Crystal, Space group, Theory, Remark, Electron effective mass [m_e]
MgBeGe2P4, I-4, LDA, -, 0.42
BaMg2P2O8, P-3, mBJ, -, 0.64
InAlTe3, P2_1/m, SOGGA, -, 0.42
SrGeV2O8, P-3, r2SCAN, -, 2.82
Sr2CrTaO6, I4/m, r2SCAN, not the ground state, 0.61
FrCsAt2, P4/mmm, PBEsol, -, 0.20
NaLa2NbO6, R3, optB88-vdW, -, 2.87
CdZn3O4, P-4m2, HLE17, -, 0.25